{"compound": "α-cristobalite SiO2(101) with 4.9 single silanols per nm²", "system": "reaction O-Fe(iPr-amd)* + H2 → O-FeH* + HiPr-amd (co-reactant's ligand exchange; following O-H* + Fe(iPr-amd)2 → O-Fe(iPr-amd)* + HiPr-amd; the grafted Fe is bonded to one O and one OH of the surface; iPr-amd = N,N'-diisopropylacetamidinato), 1.63 nm² cell", "method": "RPBE//r²SCAN+rVV10", "remark": "r2SCAN+rVV10 missed its lab check on barriers; a lower path may exist", "activation barrier relative to the adsorbed state [eV]": 0.44, "saddle-point energy relative to the separated reactants [eV]": 0.48, "ΔE‡_rev (adsorbed products) [eV]": 0.63, "E_a,overall incl. desorption (largest energy increase from any state to a later one) [eV]": 0.57}